Calculated properties

According to Tersoff (force field), 4H-SiC has a total-energy difference E − E_R3m of 0.00 meV/atom.